Calculations on Ti2SnGeO8 in Immm, No. 71 with HSE06 hybrid DFT (remark: doubtful: it includes the strain energy of another functional's geometry) yield an alloy formation enthalpy from the Cmmm parent compounds TiSnO4 and TiGeO4 of 8.366 meV/atom.